Simulation summary

With HISS, we obtain for interstitially incorporated O close to where an amorphous HfO2 film meets a single layer of WS2 (3.7 Å from interface 2 in a-HfO2, bonded to 2 Hf for q = 0 and to 4 Hf for q = -2) (remark: one site in one model; a metastable level in HSE06; includes a wider rearrangement of the stack; its depth differs with its charge; the same calculation in HSE06 missed its lab check) a trap energy above the valence band of 1L WS2, -1/-2 transition of 0.16 eV.